{"formula": "O2 Ru1", "sg": "P42/mnm, no. 136", "case": "fluorine interstitial (F_{i}), other low-energy configuration (not the ground-state site), F next to 2 Ru and 4 O, O host atoms pushed off lattice sites, d = 1.19 Å to nearest ideal O site", "xc": "PBEsol on rescaled r2SCAN geometries", "remark": "not checked against measurements; run without spin, though r2SCAN would give the crystal moments", "ΔE without ZPE vs. the lowest-energy r2SCAN site (F next to 3 Ru and 4 O, host O off-lattice) [eV]": 0.08}
{"formula": "Ta2N", "sg": "P-31m", "case": "interstitial S, another low site, S next to 6 Ta and 1 N, host N displaced off the lattice sites, 2.07 Å from the nearest ideal Ta site", "xc": "r²SCAN", "remark": "not checked against measurements; the lowest interstitial has a host atom off its site, which may take a high barrier to reach", "ΔE without ZPE vs. the lowest-energy r2SCAN site (S next to 6 Ta and 1 N, host N off-lattice) [eV]": 0.06}